| Compound | Case | Functional | Remark | Hill bulk modulus [GPa] | Hill shear modulus [GPa] |
|---|---|---|---|---|---|
| polar orthorhombic (Pca2_1) ZrO2, Al on 6.25% of cation sites, Si on 3.12% of cation sites, compensating O vacancies on 1.56% of O sites | stress-free, one quasi-random Zr29Al2SiO63 cell | HSE06 | not checked against measurements; the polar phase is strongly distorted | 182 | 72 |
| polar orthorhombic (Pca21) Hf0.5Zr0.5O2 with Sr on 3.12% of the cation sites and compensating vacancies on 1.56% of the O sites | stress-free, one quasi-random Zr16Hf15SrO63 cell | r²SCAN | not checked against measurements | 203 | 104 |
| polar orthorhombic (Pca21) Hf0.5Zr0.5O2 with Ba on 9.38% of the cation sites and compensating vacancies on 4.69% of the O sites | stress-free, one quasi-random Zr15Hf14Ba3O61 cell | PBEsol | not checked against measurements; a more distorted form of the stress-free polar phase is lower | 175 | 68 |
| Y-substituted ZrO2 in the monoclinic P21/c structure (6.25% of cation sites, filled layer by layer in adjacent planes normal to the polar phase's c axis) with charge-balancing vacancies on 1.56% of the O sublattice | stress-free, Zr30Y2O63 cell | r2SCAN+rVV10 | not checked against measurements | 180 | 87 |
| polar orthorhombic ZrO2 with both Si substitution (6.25% of cation sites) and uncompensated O-site vacancies (3.12% of O sites) | stress-free, one quasi-random Zr30Si2O62 cell | HSE06 | not checked against measurements | 190 | 85 |
| tetragonal (P42/nmc) ZrO2 with Dy on 6.25% of the cation sites and compensating vacancies on 1.56% of the O sites | stress-free, one quasi-random Zr30Dy2O63 cell | r2SCAN+rVV10 | not checked against measurements | 194 | 77 |
| polar orthorhombic (Pca21) ZrO2 with Ca on 3.12% of the cation sites and compensating vacancies on 1.56% of the O sites | stress-free, one quasi-random Zr31CaO63 cell | r²SCAN | not checked against measurements | 201 | 99 |
| polar orthorhombic (Pca21) Hf0.5Zr0.5O2 with Al on 12.5% of the cation sites and Ta on 12.5% of the cation sites | stress-free, one quasi-random Hf12Zr12Al4Ta4O64 cell | r²SCAN | not checked against measurements; the polar phase is strongly distorted; uncertain, as one strain is very soft | 72 | 39 |